According to DFT (PBEsol), SrNiCuZn in R3m has a density of states within about 0.2 eV of the Fermi level of 0.514 states/eV per atom and a mean Fermi velocity of 4.990 10⁵ m/s.
At the r2SCAN+D3(BJ) level, monoclinic TeCl3 in Cm, monoclinic (at 4 GPa) shows a lowest optical phonon at the zone centre (negative if imaginary) of 60.89 cm⁻¹.
At the r2SCAN meta-GGA level, tetragonal Ni2Cu2Al in I4/mmm, tetragonal (-1% biaxial strain parallel to (001)) (remark: without LO-TO splitting) shows a top optical phonon of 343 cm-1.
According to WC, rhombohedral Ba2CaTa2O8 in R-3m, rhombohedral (remark: doubtful: the cell and its end members may not have kept one structure) has an energy of mixing from Ba3Ta2O8 and Ca3Ta2O8 in the R-3m structure of 53.31 meV/atom.